Simulation summary

We ran r2SCAN+rVV10 on a nickel adatom on aluminum (111) and found that its adatom–Al bond length (shortest) at the lowest-barrier diffusion transition state is 2.24 Å, its perpendicular height at the transition state for the most favourable hop, referenced to the clean surface's highest atom is 1.48 Å and its magnitude of the adatom's Hirshfeld magnetic moment (spin only) at the easiest hop's transition state is 0.00 μ_B.